Compound & Symmetry & Theory & Energy offset between the first and second valence bands [eV] \\
\hline
cubic Ba2Ge & Fm-3m & r²SCAN & 0.00 \\
orthorhombic C12H12N2O2S2Zn & Fdd2 & r2SCAN+rVV10 & 0.00 \\
trigonal LaMgReO6 & P312 & r²SCAN & 0.09 \\
K3IF8 & I4/mmm & r²SCAN & 0.77 \\